First-principles data

| compound | case | functional | result |
|---|---|---|---|
| post-reaction complex for the gas-phase ligand metathesis InF3 + GeH4 → InHF2 + GeH3F | multiplicity = 1 | ωB97X-D3(BJ) | scissile In–F bond distance 2.24 angstrom; Mayer bond index of the In-F bond that the reaction cleaves 0.23; scissile Ge–H bond distance 4.77 angstrom; Mayer bond index of the Ge-H bond that the reaction cleaves 0.00; distance between the In and H atoms that become bonded in the reaction 1.68 angstrom; bond order (Mayer) of the In–H bond formed on going from reactants to products 0.97 |
| transition state for the gas-phase ligand-exchange reaction In(C2H5)F2 + Zn(C2H5)2 → In(C2H5)2F + Zn(C2H5)F | singlet PES | ωB97X-D3(BJ) | In···F separation in the bond undergoing cleavage 1.98 angstrom; MBO of the breaking In–F bond 0.69; Zn···C separation in the bond undergoing cleavage 2.01 angstrom; MBO of the breaking Zn–C bond 0.83; In···C separation in the nascent bond 3.00 angstrom; Mayer bond order (MBO) of the In–C bond being formed 0.10 |